Computed values

Zn substituting for Ir at the Σ5 (310)[001] symmetric tilt grain boundary in IrAl with the CsCl structure, most stable site, one solute atom per 0.85 nm² by r²SCAN → nearest Ir neighbour distance from the Zn solute 2.48 Å, nearest Al neighbour distance from the Zn solute 2.58 Å, net atomic charge of the Zn solute (Bader) -0.01 e, site volume of the Zn solute from Voronoi tessellation 15.0 Å^3